Computed values

interstitial H near the interface of nitrided SiO2 on the polar faces of 4H-SiC, 1.1 Å into the amorphous SiO2 from interface 1, the Si face, (0001), of 4H-SiC against nitrided SiO2, bonded to 1 C at charge +2, bonded to 1 Si at charge -1 by HSE06 (remark: one site in one model; this method missed its lab check; includes rebonding) → vertical (+1 → 0) level relative to the valence band maximum of 4H-SiC 2.51 eV, ionic relaxation energy in charge state 0 after a vertical transition from charge state +1 0.70 eV, vertical (0 → +1) level relative to the valence band maximum of 4H-SiC 0.79 eV, ionic relaxation energy in charge state +1 after a vertical transition from charge state 0 1.02 eV, ΔQ (+1/0) 7.0 amu^½ Å